Computed values

gaseous IrF3(NH2), name: amidotrifluoroiridium
functional: ωB97X-D3(BJ)
largest F-Ir-N angle: 180 degrees